La3YAl2 intermetallic (Pmc21) was studied in r²SCAN, where its Re εr at 633 nm wavelength equals -5.5 and its imaginary part of the dielectric constant at a wavelength of 633 nm equals 24.

Within r²SCAN, SrLaAu2 intermetallic (P4/mmm) is found to have a Re εr at 633 nm wavelength of -9.8 and an imaginary part of the dielectric constant at a wavelength of 633 nm of 9.3.

Within r²SCAN, SrAgZn intermetallic (Imm2) is found to have a Re εr at 633 nm wavelength of -9.3 and an imaginary part of the dielectric constant at a wavelength of 633 nm of 17.

Within r²SCAN, YPd9Bi2 intermetallic (P4/mmm) is found to have a Re εr at 633 nm wavelength of -1.4 and an imaginary part of the dielectric constant at a wavelength of 633 nm of 31.

Y3RhAl3Sn2 intermetallic (P-62m) was studied in r²SCAN, where its Re εr at 633 nm wavelength equals 9.9 and its imaginary part of the dielectric constant at a wavelength of 633 nm equals 19.

Nb2Pt9Zn intermetallic (P4/mmm) was studied in r²SCAN, where its Re εr at 633 nm wavelength equals 15 and its imaginary part of the dielectric constant at a wavelength of 633 nm equals 36.

Zr4CuAu intermetallic (P4/mmm) was studied in r²SCAN, where its Re εr at 633 nm wavelength equals 1.3 and its imaginary part of the dielectric constant at a wavelength of 633 nm equals 23.

Within r²SCAN, Zr3In3Al2 intermetallic (P-62m) is found to have a Re εr at 633 nm wavelength of 7.8 and an imaginary part of the dielectric constant at a wavelength of 633 nm of 20.

Within r²SCAN, La2Cu3Zn (Fmmm) is found to have a Re εr at 633 nm wavelength of -13 and an imaginary part of the dielectric constant at a wavelength of 633 nm of 7.5.

Within r²SCAN, Mg5AgAu6 (Immm) is found to have a Re εr at 633 nm wavelength of -26 and an imaginary part of the dielectric constant at a wavelength of 633 nm of 15.

Within r²SCAN, Ti3TaN (Pm-3m) is found to have a Re εr at 633 nm wavelength of -0.45 and an imaginary part of the dielectric constant at a wavelength of 633 nm of 23.

La3Pd3Zn8 intermetallic (Immm) was studied in r²SCAN, where its Re εr at 633 nm wavelength equals -5.4 and its imaginary part of the dielectric constant at a wavelength of 633 nm equals 17.

Within r²SCAN, Pt5Cu2Al intermetallic (Pbam) is found to have a Re εr at 633 nm wavelength of -13 and an imaginary part of the dielectric constant at a wavelength of 633 nm of 21.

platinum indium boride (Pt4InB) (C2/c) was studied in r²SCAN, where its Re εr at 633 nm wavelength equals -4.1 and its imaginary part of the dielectric constant at a wavelength of 633 nm equals 15.

Within r²SCAN, Mg2Ga2Al intermetallic (P4/mbm) is found to have a Re εr at 633 nm wavelength of -10 and an imaginary part of the dielectric constant at a wavelength of 633 nm of 31.

sodium nickel hydride (Na2NiH5) (P4/mmm) was studied in r²SCAN, where its Re εr at 633 nm wavelength equals -0.39 and its imaginary part of the dielectric constant at a wavelength of 633 nm equals 0.21.